AlSc2 (P63/mmc, no. 194) by r2SCAN → normalized volume derivative of the magnetic moment, (V/M)(dM/dV) 0.74, bulk modulus B 73.1 GPa
Zr2CaF11 (Ibam, no. 72) by r2SCAN → V/N 15 Å³/atom
Ca5Rh2Ag (I4/mcm) by r2SCAN → ω_p 2.33 eV, √⟨v_F²⟩ 3.39 ×10⁵ m/s, λ × ρ_0 32.9 ×10⁻¹⁶ Ω m², smallest intraband plasma frequency 2.32 eV, maximum plasma energy ħω_p 2.35 eV, electrical resistivity times electron mean free path (ρ·λ) for transport along the best axis 31.1 ×10⁻¹⁶ Ω m²
Bi3LaSr3 (P213, no. 198) by r²SCAN + spin-orbit coupling → r2SCAN+SOC band gap 0.51 eV
Ca2FeB10 (Pbam) by r2SCAN → bulk resistivity times mean free path along the axis where the product is largest 416 ×10⁻¹⁶ Ω m²
Ga3LaGe (Cmcm, no. 63) by r2SCAN → spectral width of the hyperbolic regime 0.00 eV, average interband ε₂ between 800 and 2500 nm 41
Zn6Cu2Pd (P-62m, no. 189) by r2SCAN → spectral width of the hyperbolic regime 0.00 eV, average interband ε₂ between 800 and 2500 nm 35
HfBa2O2S2 (I4/mmm, no. 139) by r2SCAN → splitting of the top two valence bands 0.00 eV
FrMnSe2O8 (C2/m, no. 12) by r²SCAN+U → electron effective mass along b 0.91 mₑ
ordered RbBa0.5Sr0.5Cl3 (P21/c, no. 14) by HSE06 → calculated bandgap 6.7 eV
Co4MnSc (F-43m, no. 216) by r2SCAN → Sc 3d electron count per atom (filled states) 2.1, normalized first moment of the occupied Sc 3d projected density of states about E_F -2.39 eV, Mn 3d electron count per atom (filled states) 5.6, normalized first moment of the occupied Mn 3d projected density of states about E_F -2.76 eV, Co 3d electron count per atom (filled states) 7.8, normalized first moment of the occupied Co 3d projected density of states about E_F -2.79 eV
LaAuZn2 (Cmcm) by r2SCAN → La 5d electron count per atom (filled states) 2.8, normalized first moment of the occupied La 5d projected density of states about E_F -2.38 eV, La 4f electron count per atom (filled states) 0.2, normalized first moment of the occupied La 4f projected density of states about E_F -1.78 eV, Au 5d electron count per atom (filled states) 9.6, normalized first moment of the occupied Au 5d projected density of states about E_F -4.96 eV